Simulation summary

bare NiSi(010), in the setting Pnma, whose b is the shortest axis, surface Ni atom (bonded to H and 4 Si, and to Al of the adsorbate; 0.2 Å above the adsorbate-free surface's top heavy atom) beside intact adsorbed AlH3(NMe3), coverage 0.89 per nm² | RPBE ΔSCF on r²SCAN+rVV10 geometries (remark: its lab check passed, but had no case like this; the thin slab distorts; the surface is metastable, as it has a lower form; its calibration, in a metal, may not carry over; at best metastable, as a reacted form is lower) | Fermi-referenced Ni 2p3/2 XPS binding energy calibrated to a single measured peak: 853.40 eV
gaseous tetracarbonylnickel (Ni(CO)4), Ni atom (bonded to 4 C), free molecule | r²SCAN ΔSCF on r²SCAN+rVV10 geometries (remark: its lab check passed, but lacked some of these elements; its calibration, in a metal, may not carry over; less sure for a transition metal in a compound) | Ni 2p3/2 ionization potential (IP, relative to vacuum, aligned to one experimental line): 861.82 eV
bare, unpassivated (110) NiAl, surface Ni atom (bonded to 6 Al and 4 Ni, and to B of the adsorbate; 0.1 Å below the adsorbate-free surface's top heavy atom) beside intact adsorbed BCl3, coverage = 1.08/nm2 | r²SCAN ΔSCF on r²SCAN+rVV10 geometries (remark: its lab check passed, but had no case like this) | Fermi-referenced Ni 2p3/2 XPS binding energy calibrated to a single measured peak: 853.25 eV | nickel 2p3/2 core-electron binding energy shift (ΔCEBE) from the same level in the substrate: 0.38 eV | initial-state part of BE(Ni 2p3/2) − BE(substrate Ni 2p3/2): 0.33 eV | relaxation contribution to the Ni 2p3/2 chemical shift with respect to the substrate peak: 0.05 eV